Computed values

According to r2SCAN, MgAgPdZn (space group F-43m) has a theoretical density of 8.102 g/cm^3, an average distance from each atom to its closest neighbor of 2.725 angstrom, a unit-cell edge length a of 6.293 angstrom and a mean distance d_avg of the 8 nearest atoms from the Ag site of 2.725 angstrom.
According to r2SCAN, Ta2NbGe2Si4 (space group C222) has a theoretical density of 8.769 g/cm^3, an average distance from each atom to its closest neighbor of 2.572 angstrom, a unit-cell edge length a of 4.839 angstrom, a lattice constant b of 8.410 angstrom, a unit-cell parameter c of 6.630 angstrom and a mean distance d_avg of the 10 nearest atoms from the Nb site of 2.732 angstrom.
According to r2SCAN, IrCoTi2La (space group Cmcm) has a theoretical density of 8.596 g/cm^3, an average distance from each atom to its closest neighbor of 2.611 angstrom, a unit-cell edge length a of 6.021 angstrom, a lattice constant b of 10.37 angstrom, a unit-cell parameter c of 6.009 angstrom and an average nearest-neighbor distance around Ir (CN = 5) of 2.572 angstrom.
According to r2SCAN, InAg2 (space group Cm) has a theoretical density of 9.581 g/cm^3, an average distance from each atom to its closest neighbor of 2.895 angstrom, a unit-cell edge length a of 10.70 angstrom, a lattice constant b of 3.151 angstrom, a unit-cell parameter c of 6.982 angstrom and a ∠(a, c) of the conventional cell of 103.2 °.
According to r2SCAN, ScLuSe2 (space group P4/mmm) has a theoretical density of 7.364 g/cm^3, an average distance from each atom to its closest neighbor of 2.771 angstrom, a unit-cell edge length a of 3.921 angstrom, a unit-cell parameter c of 5.543 angstrom and a mean distance d_avg of the 6 nearest atoms from the Lu site of 2.772 angstrom.
At the PBEsol level, SnCdSeTe (space group R3m) shows a theoretical density of 5.235 g/cm^3, an average distance from each atom to its closest neighbor of 2.781 angstrom, a unit-cell edge length a of 4.290 angstrom, a unit-cell parameter c of 26.14 angstrom and a mean distance d_avg of the 4 nearest atoms from the Sn site of 3.059 angstrom.
At the PBEsol level, B2 cobalt monosilicide (uniaxial [001] strain of +0.5%) shows a theoretical density of 6.929 g/cm^3, an average distance from each atom to its closest neighbor of 2.384 angstrom, a shortest bond length from Si to its first coordination sphere of 2.384 angstrom, a distance from Si to its farthest first-shell neighbor of 2.384 angstrom and an avg. transverse strain εT of -0.302 %. In experiments on unstrained CoSi (cubic, P213), the density is 6.6 g/cm³.
At the r2SCAN level, MgHfIrIn (space group F-43m) shows a theoretical density of 11.97 g/cm^3, an average distance from each atom to its closest neighbor of 2.843 angstrom, a unit-cell edge length a of 6.565 angstrom and a mean distance d_avg of the 8 nearest atoms from the In site of 2.843 angstrom.
According to r2SCAN, SnZn2SiP4 (space group I-4) has a theoretical density of 4.026 g/cm^3, an average distance from each atom to its closest neighbor of 2.323 angstrom, a unit-cell edge length a of 5.511 angstrom, a unit-cell parameter c of 10.90 angstrom and a d_avg (P site to first-shell neighbours) of 2.265 angstrom.
At the r²SCAN+D3(BJ) level, Nb4TeS (space group Imma) shows a theoretical density of 7.268 g/cm^3, an average distance from each atom to its closest neighbor of 2.642 angstrom, a unit-cell edge length a of 4.748 angstrom, a lattice constant b of 4.785 angstrom, a unit-cell parameter c of 21.37 angstrom and an average nearest-neighbor distance around Te (CN = 5) of 2.921 angstrom.
At the r2SCAN level, Cu3Au-type Ir3V (uniaxial [001] strain of -1.5%) shows a theoretical density of 18.96 g/cm^3, an average distance from each atom to its closest neighbor of 2.680 angstrom, a shortest bond length from Ir to its first coordination sphere of 2.680 angstrom, a distance from Ir to its farthest first-shell neighbor of 2.706 angstrom and an avg. transverse strain εT of 0.456 %.
According to r2SCAN, B2 TiAl (space group Pm-3m) has a theoretical density of 3.895 g/cm^3, an average distance from each atom to its closest neighbor of 2.747 angstrom, a unit-cell edge length a of 3.172 angstrom and a mean distance d_avg of the 8 nearest atoms from the Al site of 2.747 angstrom. In experiments on TiAl (P4/mmm), the density is 3.91 g/cm³.
According to r2SCAN, BaScAgTeSe2 (space group Cmc21) has a theoretical density of 5.801 g/cm^3, an average distance from each atom to its closest neighbor of 2.749 angstrom, a unit-cell edge length a of 4.252 angstrom, a lattice constant b of 14.37 angstrom, a unit-cell parameter c of 10.79 angstrom and an average nearest-neighbor distance around Se (CN = 3) of 2.684 angstrom.
At the PBEsol level, cubic perovskite HgCsCl3 (remark: doubtful) shows a theoretical density of 4.968 g/cm^3, an average distance from each atom to its closest neighbor of 2.857 angstrom, a unit-cell edge length a of 5.278 angstrom and a mean distance d_avg of the 6 nearest atoms from the Hg site of 2.639 angstrom. When HgCsCl3 (Pm-3m) is measured, a = 5.45 Å (E2_1 (perovskite type), listed as cubic, diffraction).
At the r2SCAN level, iridium disulfide (space group P42/mnm) shows a theoretical density of 8.073 g/cm^3, an average distance from each atom to its closest neighbor of 2.328 angstrom, a unit-cell edge length a of 5.348 angstrom, a unit-cell parameter c of 3.688 angstrom and a mean distance d_avg of the 3 nearest atoms from the S site of 2.341 angstrom. Measurements on IrS2 (Pnma) find a density of 8.43 g/cm³ (300 K).
At the r²SCAN+D3(BJ) level, Mo2HfWS8 (space group P-6m2) shows a theoretical density of 5.950 g/cm^3, an average distance from each atom to its closest neighbor of 2.438 angstrom, a unit-cell edge length a of 3.255 angstrom, a unit-cell parameter c of 24.66 angstrom and a mean distance d_avg of the 6 nearest atoms from the Hf site of 2.484 angstrom.